DFT results

| Formula | Symmetry | System | Theory | Mean outward displacement of first-shell atoms from the defect site [Å] | Largest host-atom relaxation distance [Å] |
|---|---|---|---|---|---|
| Ga3AlP4 | Pmm2 | neutral Al vacancy (V_Al), simulation box of 32 atoms | GGA-PBEsol | -0.148 | 0.159 |
| CuAu-I GaAlAs2 | - | neutral Ga vacancy (V_Ga), simulation box of 32 atoms | GGA-PBE | -0.143 | 0.143 |
| ZrTi3O8 | Cmmm | neutral Ti vacancy (V_Ti) (site 2 of 2), simulation box of 24 atoms | r²SCAN | 0.150 | 0.249 |
| TaMoC2 | P-6m2 | neutral Ta on the Mo site (Ta_Mo), simulation box of 36 atoms | r²SCAN | 0.033 | 0.035 |
| Sn4Se5S3 | Cm | neutral Se vacancy (V_Se) (site 1 of 3), simulation box of 24 atoms | r²SCAN | 0.051 | 0.559 |
| Ag3Cu2In | P-6m2 | neutral In vacancy (V_In), simulation box of 24 atoms | GGA-PBE | -0.104 | 0.801 |
| B11 ZrAg | - | neutral Ag vacancy (V_Ag), simulation box of 32 atoms | r²SCAN | -0.027 | 0.069 |
| Pt8GeSi3 | C2/m | neutral Si vacancy (V_Si) (site 2 of 2), simulation box of 24 atoms | r²SCAN | -0.032 | 0.040 |
| B2 LuIr | Pm-3m | neutral Lu vacancy, 32-atom cell | r²SCAN | 0.037 | 0.113 |
| TiNi2Al | Fm-3m | neutral Ti vacancy (V_Ti), simulation box of 32 atoms | GGA-PBEsol | 0.032 | 0.048 |
| LaH2F | P6/mmm | neutral F vacancy, 32-atom cell | GGA-PBEsol | 0.045 | 0.417 |
| CaZrPt6B | P4mm | neutral Ca vacancy (V_Ca), simulation box of 36 atoms | GGA-PBEsol | -0.035 | 0.119 |
| MgHgF4 | Cmmm | neutral Hg-on-Mg antisite, under -0.8% of biaxial strain in the (100) plane ({110} on the underlying tetragonal axes), 24-atom cell | GGA-PBE | 0.242 | 0.496 |
| GaTa4Se8 | F-43m | neutral Se vacancy (4-fold site), 26-atom cell | r²SCAN | -0.059 | 0.666 |
| zinc-blende SiGe | - | neutral Ge vacancy (V_Ge), simulation box of 32 atoms | r²SCAN | -0.150 | 0.150 |
| In4AsP3 | P-43m | neutral P vacancy (V_P), simulation box of 32 atoms | GGA-PBE | -0.251 | 0.381 |